First-principles data

RPBE on r2SCAN+rVV10 geometries gives a shorted capacitor of polar (Pca21) HfO2 (001) between W(110) electrodes (8 cation planes thick, bcc W strained to fit the film, abrupt single-domain model, polarization counted from cubic fluorite, with 1/2 H added for each outermost cation at its top interface, polarized toward the top interface) (remark: not checked against measurements) a shift of the top interface's electron barrier from the stoichiometric interface's of -0.15 eV.
r2SCAN+rVV10 predicts that a shorted capacitor of polar (Pca21) Hf0.5Zr0.5O2 (111) between Pt(111) electrodes (6 cation planes thick, ordered alloy, fcc Pt strained to fit the film, abrupt single-domain model, polarization counted from cubic fluorite, with 1/2 O removed and 1/2 N added for each outermost cation at its top interface, polarized toward the top interface) (remark: not checked against measurements; an electrode reconstructed; an electrode reconstructed in the reference capacitor) has a shift of the top interface's electron barrier from the stoichiometric interface's of -0.23 eV.
r2SCAN+rVV10 predicts that a ferroelectric Pca2_1 Hf<sub>0.5</sub>Zr<sub>0.5</sub>O<sub>2</sub>(001) film sandwiched between W(110) electrodes under short-circuit conditions (8 cation planes thick, ordered alloy, bcc W strained to fit the film, abrupt single-domain model, polarization counted from cubic fluorite, with Mg in place of all the outermost cations and 1 O removed for each outermost cation at its top interface, polarized away from the top interface) (remark: not checked against measurements; the film became distorted at an interface) has a shift of the top interface's electron barrier from the stoichiometric interface's of 1.13 eV.
r2SCAN+rVV10 gives an orthorhombic (Pca2_1) ZrO<sub>2</sub>(001) ferroelectric capacitor with Ti-terminated TiN(111) electrodes at zero bias (8 cation planes thick, rock-salt TiN strained to fit the film, abrupt single-domain model, polarization counted from cubic fluorite, with 1/2 O removed and 1/2 F added for each outermost cation at its top interface, polarized toward the top interface) (remark: not checked against measurements; a band edge is near the Fermi level in r2SCAN+rVV10, so carriers may spill into the film in the reference capacitor; electrons in the film probably pin an interface's barrier in the reference capacitor) a shift of the top interface's electron barrier from the stoichiometric interface's of 0.43 eV.
r2SCAN+rVV10 gives a shorted capacitor of polar (Pca21) Hf0.5Zr0.5O2 (001) between O-ended IrO2(100) electrodes (8 cation planes thick, ordered alloy, rutile IrO2 strained to fit the film, abrupt single-domain model, polarization counted from cubic fluorite, with 1 O added for each outermost cation at its top interface, polarized toward the top interface) (remark: not checked against measurements; carriers spilled into the film in r2SCAN+rVV10, so barriers and fields reflect a pinned band edge, not the interface; the reference film became distorted at an interface) a shift of the top interface's electron barrier from the stoichiometric interface's of 3.29 eV.
TASK on r2SCAN+rVV10 geometries predicts that (0001)-oriented wurtzite Al<sub>0.67</sub>Sc<sub>0.33</sub>N between shorted (110)-oriented molybdenum electrodes (8 cation planes thick, ordered alloy with zigzag chains of the rarer cation, bcc Mo strained to fit the film, abrupt single-domain model, with Al in place of all the outermost cations at its top interface, polarized toward the top interface) (remark: not checked against measurements) has a shift of the top interface's electron barrier from the stoichiometric interface's of -0.06 eV.
PBEsol on r2SCAN+rVV10 geometries predicts that a shorted capacitor of polar (Pca21) Hf0.5Zr0.5O2 (001) between N-ended TiN(111) electrodes (8 cation planes thick, ordered alloy, rock-salt TiN strained to fit the film, abrupt single-domain model, polarization counted from cubic fluorite, with 1/2 O added for each outermost cation at its top interface, polarized away from the top interface) (remark: not checked against measurements; an electrode reconstructed; an electrode reconstructed in the reference capacitor) has a shift of the top interface's electron barrier from the stoichiometric interface's of 0.40 eV.
LDA on r2SCAN+rVV10 geometries gives a shorted capacitor of polar (Pca21) Hf0.5Zr0.5O2 (111) between Rh(111) electrodes (6 cation planes thick, ordered alloy, fcc Rh strained to fit the film, abrupt single-domain model, polarization counted from cubic fluorite, with 1/2 O removed and 1/2 F added for each outermost cation at its top interface, polarized toward the top interface) (remark: not checked against measurements) a shift of the top interface's electron barrier from the stoichiometric interface's of -0.16 eV.
PBEsol on r2SCAN+rVV10 geometries gives a ferroelectric Pca2_1 HfO<sub>2</sub>(111) film sandwiched between Ru(0001) electrodes under short-circuit conditions (6 cation planes thick, hcp Ru strained to fit the film, abrupt single-domain model, polarization counted from cubic fluorite, with 1/2 O added and 1/2 H added for each outermost cation at its top interface, polarized toward the top interface) (remark: not checked against measurements) a shift of the top interface's electron barrier from the stoichiometric interface's of 0.05 eV.
r2SCAN+rVV10 predicts that a ferroelectric Pca2_1 ZrO<sub>2</sub>(111) film sandwiched between Ru(0001) electrodes under short-circuit conditions (6 cation planes thick, hcp Ru strained to fit the film, abrupt single-domain model, polarization counted from cubic fluorite, with 1/2 H added for each outermost cation at its top interface, polarized toward the top interface) (remark: not checked against measurements) has a shift of the top interface's electron barrier from the stoichiometric interface's of -0.13 eV.
r2SCAN+rVV10 predicts that (0001)-oriented wurtzite AlN between shorted (111)-oriented platinum electrodes (8 cation planes thick, fcc Pt strained to fit the film, abrupt single-domain model, with 1 N added for each outermost cation at its top interface, polarized away from the top interface) (remark: not checked against measurements; an electrode reconstructed; an electrode reconstructed in the reference capacitor) has a shift of the top interface's electron barrier from the stoichiometric interface's of 0.56 eV.
LDA on r2SCAN+rVV10 geometries predicts that a ferroelectric Pca2_1 ZrO<sub>2</sub>(001) film sandwiched between W(110) electrodes under short-circuit conditions (8 cation planes thick, bcc W strained to fit the film, abrupt single-domain model, polarization counted from cubic fluorite, with 1/2 H added for each outermost cation at its top interface, polarized away from the top interface) (remark: not checked against measurements) has a shift of the top interface's electron barrier from the stoichiometric interface's of -0.02 eV.